GGA-PBEsol gives Pd2VMg (P4/mmm) a formation energy of -0.40 eV/atom.

DFT-LDA predicts that Be2Ta3 (P4/mbm) has a formation energy of -0.15 eV/atom.

DFT-LDA predicts that SnPd6Ta (P4/mmm) (remark: doubtful: it includes the strain energy of another functional's geometry) has a formation energy of -0.52 eV/atom.

MS0 predicts that Au3SiF7 (Cm) (remark: doubtful: it includes the strain energy of another functional's geometry) has a formation energy of -1.52 eV/atom.

DFT-LDA gives GaB3As2PSb (Cm) a formation energy of 0.12 eV/atom.

rev-vdW-DF2 predicts that Sn2W2S3Se5 (Pm) (remark: doubtful: it includes the strain energy of another functional's geometry) has a formation energy of -0.39 eV/atom.

HSE gives CuLiBa2 (P4/mmm) (remark: doubtful: it includes the strain energy of another functional's geometry) a formation energy of 0.04 eV/atom.

r²SCAN gives AlB2-type ZrB2 a formation energy of -1.07 eV/atom. Measurements on it find a formation enthalpy of -76.7 kcal/mol (298 K).

HSE predicts that MgScZr2N (P4/mmm) has a formation energy of -0.82 eV/atom.

r²SCAN predicts that NbAg3O4 (Imm2) (remark: doubtful: it relaxed to a cell whose proportions differ from the given one's by over 8%) has a formation energy of -1.09 eV/atom.

DFT-LDA predicts that CuY2Te (R3m) has a formation energy of -0.71 eV/atom.

GGA-PBEsol gives Rb2Mg2H4ClF (I4/mmm) a formation energy of -0.99 eV/atom.

r2SCAN+rVV10 predicts that BiCuTe (Pmn2_1) has a formation energy of -0.01 eV/atom.

r2SCAN+rVV10 gives WSnS4 (R3m) a formation energy of -0.52 eV/atom.

DFT-LDA gives Ga2In3P2As3 (C2) (remark: doubtful: it includes the strain energy of another functional's geometry) a formation energy of -0.25 eV/atom.

PET-OMAD-S (machine-learned potential) gives Al2B3P4N (R3m) a formation energy of -0.05 eV/atom.